DFT results

formula, theory, remark, ε(0)
(SiO2)0.67(BaO)0.33 glass, r2SCAN, a learned potential made the glass, 8.477
(Ga2O3)0.653(GeO2)0.347 glass, r2SCAN, a learned potential made the glass, 11.092
amorphous B57La31Al12 oxide, r2SCAN, a learned potential made the glass, 11.293
(TiO2)0.6(Lu2O3)0.25(ZrO2)0.15 glass, r2SCAN, a learned potential made the glass, 23.600
Al0.38Hf0.37Zr0.25O0.868N0.628 glass, r2SCAN, a learned potential made the glass, 19.313
(Ga2O3)0.887(ZnO)0.113 glass, r2SCAN, a learned potential made the glass, 11.072
Si0.8B0.2O0.438N0.975 glass, r2SCAN, a learned potential made the glass, 6.933
amorphous Ta90Nb10 oxide, r2SCAN, a learned potential made the glass, 18.566
(B2O3)0.384(CaO)0.29(SiO2)0.261(Al2O3)0.065 glass, r2SCAN, a learned potential made the glass, 6.063
amorphous Si72Al28 oxynitride with 37% N, r2SCAN, a learned potential made the glass, 6.728
(SiO2)0.525(Al2O3)0.25(ZrO2)0.225 glass, r2SCAN, a learned potential made the glass, 6.962
(Ta2O5)0.268(ZrO2)0.379(HfO2)0.314(Y2O3)0.039 glass, r2SCAN, a learned potential made the glass, 21.340
amorphous Si52H38O10 at 1.826 g/cm³, r2SCAN, a learned potential made the glass, 7.415
(ZnO)0.674(SnO2)0.274(Ga2O3)0.053 glass, r2SCAN, a learned potential made the glass, 14.956
amorphous Ti56Al30Ge14 oxide, r2SCAN, a learned potential made the glass, 20.015
Si0.76Y0.24O0.433N0.964 glass, r2SCAN, a learned potential made the glass, 10.675